Calculated properties

| Formula | Case | Theory | Remark | Result |
|---|---|---|---|---|
| the reaction (CH3)2NNH2* → N(CH3)2* + NH2* on Ru(0001) precovered with 4.9 C2H5 per nm² | 1.02 nm² cell | harmonic transition-state theory on rev-vdW-DF2 | this method missed its lab check on clean surfaces' barriers; the layer has a lower arrangement that the search missed; the barrier may be too high, as the path starts above the reactants' lowest state; the search may have missed a lower arrangement of the layer; any barrier to entering the layer is left out; may be too fast, as any rise to the separated fragments isn't counted | log10 γ (reaction probability per gas-phase collision with the surface, no blocking by the layer, 300 °C) -3.9 |
| HCOOH* → HCOO* + H* on EtCp-precovered Rh(211) (1.7 EtCp/nm²) | cell cross-section 1.78 nm^2 | harmonic transition-state theory on rev-vdW-DF2 | this method missed its lab check on clean surfaces' barriers; any barrier to entering the layer is left out | log10 γ (reaction probability per gas-phase collision with the surface, no blocking by the layer, 300 °C) 0.0 |
| reaction MoH2Cp2* → MoH2(Cp)* + (Cp)* on Mo(321) precovered with 6.6 CO per nm² | cell cross-section 1.67 nm^2 | harmonic transition-state theory on optB88-vdW//rev-vdW-DF2 | the same calculation in rev-vdW-DF2 missed its lab check on clean surfaces' barriers; the barrier may be too high, as the path starts above the reactants' lowest state; may be too fast, as any rise to the separated fragments isn't counted | log10 γ (reaction probability per gas-phase collision with the surface, no blocking by the layer, 300 °C) 0.0 |
| the reaction Sc(Me-amd)Cp2* → Sc(Me-amd)(Cp)* + (Cp)* on Al/Sc-terminated Al3Sc(111) precovered with 2.0 (Cp) per nm² | 2.03 nm² cell, Me-amd: N,N'-dimethylacetamidinate | harmonic transition-state theory on r2SCAN+rVV10//rev-vdW-DF2 | the same calculation in rev-vdW-DF2 missed its lab check on clean surfaces' barriers; the path may rise further; any barrier to entering the layer is left out; only an estimate, as no saddle converged; may be too fast, as any rise to the separated fragments isn't counted | log10 γ (reaction probability per gas-phase collision with the surface, no blocking by the layer, 300 °C) -4.8 |
| reaction Ir(MeCp)(cod)* → Ir(cyclo[CCH2CH2CHCHCH2CH2CH])(MeCp)* + H* on Ir(211) precovered with 7.7 O per nm² | 1.82 nm² cell, cod: 1,5-cyclooctadiene | harmonic transition-state theory on optB88-vdW//rev-vdW-DF2 | the same calculation in rev-vdW-DF2 missed its lab check on clean surfaces' barriers; may be too fast, as any rise to the separated fragments isn't counted | log10 γ (reaction probability per gas-phase collision with the surface, no blocking by the layer, 300 °C) -7.0 |
| AlI3* → AlI2* + I* on NiAl(110), Al/Ni termination, 2.4 OCH(CH3)CH2NMe2 per nm² precoverage | 1.64 nm² cell, dmap: 1-dimethylamino-2-propoxide | harmonic transition-state theory on optB88-vdW//rev-vdW-DF2 | the same calculation in rev-vdW-DF2 missed its lab check on clean surfaces' barriers; the layer has a lower arrangement that the search missed; the saddle has no imaginary mode on a rigid slab; any barrier to entering the layer is left out; may be too fast, as any rise to the separated fragments isn't counted | log10 γ (reaction probability per gas-phase collision with the surface, no blocking by the layer, 300 °C) 0.0 |
| the reaction TaF5* → TaF4* + F* on Al-terminated Al3Ta(110) precovered with 17.9 Ta per nm² | 1.4 nm² cell | harmonic transition-state theory on RPBE//rev-vdW-DF2 | may be too fast, as any rise to the separated fragments isn't counted | log10 of the reactive sticking probability at 300 °C 0.0 |
| SiHCl3* dissociation to SiHCl2* and Cl* on the Co/Si-terminated CoSi(100) surface at a preadsorbed Co coverage of 20.5 nm⁻² | cell cross-section 1.17 nm^2 | harmonic transition-state theory on RPBE//rev-vdW-DF2 | further bonds break past the saddle | log10 of the reactive sticking probability at 300 °C -11.9 |
| reaction SiH3N(CH3)2* → SiH2N(CH3)2* + H* on Si-terminated IrSi(011) (axes b < a < c) precovered with 3.8 PF3 per nm² | cell cross-section 1.57 nm^2 | harmonic transition-state theory on optB88-vdW//rev-vdW-DF2 | the same calculation in rev-vdW-DF2 missed its lab check on clean surfaces' barriers; the layer rearranges into a higher form than its reference, and a lower one may exist; any barrier to entering the layer is left out; may be too fast, as any rise to the separated fragments isn't counted | log10 γ (reaction probability per gas-phase collision with the surface, no blocking by the layer, 300 °C) -2.9 |
| Si3H8* → SiH3SiHSiH3* + H* step on Si-terminated CoSi2(111) at a CO precoverage of 3.6 nm⁻² | cell cross-section 1.12 nm^2 | harmonic transition-state theory on RPBE//rev-vdW-DF2 | any barrier to entering the layer is left out | log10 γ (reaction probability per gas-phase collision with the surface, no blocking by the layer, 300 °C) -14.5 |
| the reaction MoO2Br2* → MoOBr2* + O* on Si-terminated tetragonal MoSi2(112) precovered with 5.6 I per nm² | 1.24 nm² cell | harmonic transition-state theory on optB88-vdW//rev-vdW-DF2 | the same calculation in rev-vdW-DF2 missed its lab check on clean surfaces' barriers; the barrier may be too high, as the path starts above the reactants' lowest state; the surface itself rearranges; the layer rearranges into a higher form than its reference, and a lower one may exist; the search may have missed a lower arrangement of the layer; may be too fast, as any rise to the separated fragments isn't counted | log10 γ (reaction probability per gas-phase collision with the surface, no blocking by the layer, 300 °C) 0.0 |
| the reaction Ni(iPr-dad)2* → Ni(iPr-dad)* + iPr-dad* on Ni/Si-terminated NiSi(111) precovered with 1.3 N(CH3)2 per nm² | 1.54 nm² cell, iPr-dad: 1,4-diisopropyl-1,4-diazabutadiene | harmonic transition-state theory on rev-vdW-DF2 | this method missed its lab check on clean surfaces' barriers; the barrier may be too high, as the path starts above the reactants' lowest state; any barrier to entering the layer is left out; DFT didn't follow the whole path; may be too fast, as any rise to the separated fragments isn't counted | log10 γ (reaction probability per gas-phase collision with the surface, no blocking by the layer, 300 °C) -1.4 |
| the reaction AlH3(N(CH3)3)* → AlH3* + N(CH3)3* on Al-terminated γ-TiAl(110) precovered with 8.8 CH3 per nm² | 1.37 nm² cell | harmonic transition-state theory on optB88-vdW//rev-vdW-DF2 | the same calculation in rev-vdW-DF2 missed its lab check on clean surfaces' barriers; the surface itself rearranges; counts from the reactant's rearranged layer; the search may have missed a lower arrangement of the layer; may include a further rebuilding of the surface; the layer is metastable; only an estimate, as no saddle converged; may be too fast, as any rise to the separated fragments isn't counted | log10 γ (reaction probability per gas-phase collision with the surface, no blocking by the layer, 300 °C) 0.0 |
| elementary step SiHCl3* → SiHCl2* + Cl* on the Cl-precovered (7.9 per nm²) Si-terminated TaSi2(10-12) surface | cell cross-section 1.53 nm^2 | harmonic transition-state theory on rev-vdW-DF2 | this method missed its lab check on clean surfaces' barriers; the layer has a lower arrangement that the search missed; the surface itself rearranges; counts from the reactant's rearranged layer; the top may be too high, as its layer is in a higher form than the reactant's; may include a further rebuilding of the surface; may be too fast, as any rise to the separated fragments isn't counted | log10 γ (reaction probability per gas-phase collision with the surface, no blocking by the layer, 300 °C) -17.7 |
| reaction Si3H8* → SiH3SiH2* + SiH3* on Si-terminated MnP-type RhSi(011) (axes b < a < c) precovered with 10.1 F per nm² | cell cross-section 1.58 nm^2 | harmonic transition-state theory on optB88-vdW//rev-vdW-DF2 | the same calculation in rev-vdW-DF2 missed its lab check on clean surfaces' barriers; the layer has a lower arrangement that the search missed; the surface itself rearranges; counts from the reactant's rearranged layer; the top may be too high, as its layer is in a higher form than the reactant's; may include a further rebuilding of the surface; only an estimate, as no saddle converged | log10 γ (reaction probability per gas-phase collision with the surface, no blocking by the layer, 300 °C) -8.8 |
| reaction Ni(CH2CHCH2)(Cp)* → Ni(cyclo[CCHCHCHCH])(CH2CHCH2)* + H* on Ni-terminated δ-Ni2Si(100) (axes b < a < c) precovered with 5.7 CH3 per nm² | cell cross-section 1.05 nm^2 | harmonic transition-state theory on r2SCAN+rVV10//rev-vdW-DF2 | the same calculation in rev-vdW-DF2 missed its lab check on clean surfaces' barriers; the layer rearranges into a higher form than its reference, and a lower one may exist; the barrier may be too low, as DFT didn't follow the whole path; any barrier to entering the layer is left out; may be too fast, as any rise to the separated fragments isn't counted | log10 γ (reaction probability per gas-phase collision with the surface, no blocking by the layer, 300 °C) -2.7 |
| WO2Cl2* → WO2Cl* + Cl* over Si-terminated tetragonal WSi2(112) in the presence of 4.0 N(CH3)2 per nm² | cell cross-section 1.24 nm^2 | harmonic transition-state theory on r2SCAN+rVV10//rev-vdW-DF2 | the same calculation in rev-vdW-DF2 missed its lab check on clean surfaces' barriers; the saddle has no imaginary mode on a rigid slab; the surface itself rearranges; the layer rearranges into a higher form than its reference, and a lower one may exist; any barrier to entering the layer is left out; may be too fast, as any rise to the separated fragments isn't counted | log10 γ (reaction probability per gas-phase collision with the surface, no blocking by the layer, 300 °C) 0.0 |
| surface reaction AlH(CH3)2(a) → AlH(CH3)(a) + CH3(a) on Al-terminated Al3Ti(110) with Cl preadsorbed at 10.0 atoms nm⁻² | cell cross-section 1.4 nm^2 | harmonic transition-state theory on optB88-vdW//rev-vdW-DF2 | the same calculation in rev-vdW-DF2 missed its lab check on clean surfaces' barriers; the layer has a lower arrangement that the search missed; the surface itself rearranges; may include a further rebuilding of the surface; any barrier to entering the layer is left out; only an estimate, as no saddle converged | log10 γ (reaction probability per gas-phase collision with the surface, no blocking by the layer, 300 °C) -3.5 |
| SiCl4* → SiCl3* + Cl* on N-precovered, Si-terminated Mo3Si(110) (11.8 N/nm²) | cell cross-section 1.35 nm^2 | harmonic transition-state theory on r2SCAN+rVV10//rev-vdW-DF2 | the same calculation in rev-vdW-DF2 missed its lab check on clean surfaces' barriers; the layer has a lower arrangement that the search missed; the surface itself rearranges; counts from the reactant's rearranged layer; may include a further rebuilding of the surface | log10 γ (reaction probability per gas-phase collision with the surface, no blocking by the layer, 300 °C) -2.6 |